Simulation summary

RhBi4 (space group P4/nbm), (110) surface, 6.6 Å film / r2SCAN+SOC (remark: doubtful: it includes the strain energy of another functional's geometry) / surface energy γ 0.39 J/m²